[r2SCAN meta-GGA] Ga3Ta5 (space group I4/mcm), (101) surface: surface formation energy = 2.40 J/m²
[r2SCAN meta-GGA] PbAgEr (space group P-62m), (11-20) surface: surface formation energy = 1.02 J/m²
[r2SCAN meta-GGA] SnTi3C (space group Pm-3m), (111) surface: surface formation energy = 1.93 J/m²
[r2SCAN meta-GGA] BiCa2Na3O6 (space group Fddd), (103) surface: surface formation energy = 0.76 J/m²